Within LAK + Landauer transport, P solute at the (11-22)[1-100] STGB in hcp Ru (taking the place of ruthenium atoms, 1.06 solute atoms per square nanometre) (remark: the same calculation in r2SCAN missed its lab check on pure metals' clean boundaries; may not be converged) is found to have a change in specific resistance relative to the clean grain boundary of 0.085 fΩ m², an areal resistance of 0.479 fΩ m², a mean electron reflection probability of 44.7 % and a G/A (Landauer) of 0.9327 ×10¹⁵ S/m².
Within LAK on r²SCAN geometries, an O atom (bonded to 3 Ga at 1.89 to 1.91 Å) (the lower in coupling of 2 such) in a-InGaO (In:Ga = 1:5) (defect-free, melt-quenched sample 1) (remark: such values missed their lab check; a learned potential made the glass) is found to have a nuclear quadrupole coupling constant C_Q of ¹⁷O of 4.17 MHz.
Within r²SCAN, substitutional N on the O site in amorphous Ga-Zn-O (Ga:Zn = 5:1) (relative to half a molecule each of N2 and O2, electron chemical potential at the CBM, O site originally bonded to Ga at 1.83, 1.86 and 1.93 Å) (remark: a learned potential made the glass; not checked against measurements, and a related check on crystals missed; a single hole may be bound too weakly; one site in one model) is found to have a charged-state formation energy (q = 0) of 4.25 eV.
In/Nb co-substituted ZrO2 (monoclinic, P21/c) with cation fractions of 12.5% and 12.5%, respectively (fully relaxed, single Zr24In4Nb4O64 SQS) was studied in HSE06 (remark: not checked against measurements), where its orientationally averaged ε∞ equals 4.60.